Compound, Case, Functional, Result
aqueous species SnF(OH)3²⁻, "seesaw geometry, singlet state", ωB97M-V/SMD//B3LYP-D4 with no outer waters, IAO partial charge of Sn 0.94 e; IAO partial charge on coordinated F -0.83 e; mean partial charge per coordinated hydroxide in the intrinsic atomic orbital basis -0.71 e; q_IAO(most positive H) 0.357 e
aqueous-phase [Sn(SO4)(H2O)3], "distorted seesaw, singlet, ligand bound by 1 sulfuryl O; ligand, in any protonation state: sulfate", ωB97M-V/SMD//B3LYP-D4 with no outer waters, IAO partial charge of Sn 1.22 e; IAO charge on the SO4 ligand -1.52 e; average intrinsic atomic orbital (IAO) charge per coordinated water molecule 0.10 e; q_IAO(most positive H) 0.432 e
aqueous [SnCl2(OH)2(H2O)2], "octahedral, singlet", ωB97M-V/SMD//B3LYP-D4 with no outer waters, IAO partial charge of Sn 1.72 e; mean IAO partial charge on the Cl ligands -0.49 e; average intrinsic atomic orbital (IAO) charge per coordinated water molecule 0.18 e; mean partial charge per coordinated hydroxide in the intrinsic atomic orbital basis -0.55 e; q_IAO(most positive H) 0.445 e
aqueous [Sn(CH3N5)(OH)(H2O)2]⁺ ion, "distorted seesaw, singlet, ligand bound by 1 ring N, protonated at ring N; ligand, in any protonation state: 5-aminotetrazolate", ωB97M-V/SMD//B3LYP-D4 with no outer waters, IAO partial charge of Sn 1.11 e; intrinsic atomic orbital charge on the 5-aminotetrazolate ligand 0.21 e; IAO charge on the hydroxide ligand -0.56 e; average intrinsic atomic orbital (IAO) charge per coordinated water molecule 0.12 e; q_IAO(most positive H) 0.429 e
SnCl2(H2O)4²⁺ (aq), "singlet state, octahedral geometry", ωB97M-V/SMD//B3LYP-D4 with no outer waters, IAO partial charge of Sn 1.76 e; mean IAO partial charge on the Cl ligands -0.39 e; average intrinsic atomic orbital (IAO) charge per coordinated water molecule 0.25 e; q_IAO(most positive H) 0.467 e
aqueous [SnCl3(OH)(H2O)2], "octahedral, singlet", ωB97M-V/SMD//B3LYP-D4 with no outer waters, IAO partial charge of Sn 1.58 e; mean IAO partial charge on the Cl ligands -0.47 e; average intrinsic atomic orbital (IAO) charge per coordinated water molecule 0.19 e; IAO charge on the hydroxide ligand -0.54 e; q_IAO(most positive H) 0.446 e
Sn(C3H4N2)(H2O)3²⁺ (aq), "distorted seesaw, singlet, ligand bound by 1 ring N, protonated at ring N; ligand, in any protonation state: imidazole", ωB97M-V/SMD//B3LYP-D4 with no outer waters, IAO partial charge of Sn 1.21 e; intrinsic atomic orbital charge on the imidazole ligand 0.31 e; average intrinsic atomic orbital (IAO) charge per coordinated water molecule 0.16 e; q_IAO(most positive H) 0.444 e
aqueous-phase [Sn(C3H2O4)(H2O)2], "distorted seesaw, singlet, ligand bound by 2 carboxyl O; ligand, in any protonation state: malonate", ωB97M-V/SMD//B3LYP-D4 with no outer waters, IAO partial charge of Sn 1.18 e; intrinsic atomic orbital charge on the malonate ligand -1.44 e; average intrinsic atomic orbital (IAO) charge per coordinated water molecule 0.13 e; q_IAO(most positive H) 0.438 e